Simulation summary

CH3CH2CH2(ads) → CH3CH2CH(ads) + H(ads) on the Mo(321) surface by rev-vdW-DF2 (remark: this method missed its lab check) => activation barrier relative to the adsorbed reactant 0.66 eV
reaction Ru(C6H6)(chd)* → Ru(cyclo[CH2CHCHCHCHCH])(C6H6)* + H* on Ru(0001) precovered with 7.5 NH per nm², 1.59 nm² cell, chd: 1,3-cyclohexadiene by RPBE//rev-vdW-DF2 (remark: the reactant is unbound in this method, so this means little) => activation barrier relative to the adsorbed reactant 1.48 eV